{"formula": "amorphous In-Zn mixed oxide with a molar In-to-Zn ratio of 1:2", "case": "O atom (of a hydroxyl; neighbours In at 2.22 Å (which has 6 O), In at 2.26 Å (6 O), Zn at 2.29 Å (5 O); H at 0.973 Å; 0.97 Å from the defect) at interstitial H (charge +1; as a hydroxyl; nearest metals Zn at 2.3 Å, Zn at 2.5 Å, In at 2.7 Å, In at 2.7 Å and In at 2.7 Å)", "xc": "r2SCAN ΔSCF", "remark": "a learned potential made the glass; without the cell's charged background, about 0.2 eV higher per unit of positive charge", "EB(O 1s) − ⟨EB(O 1s, defect-free film)⟩ [eV]": 1.40}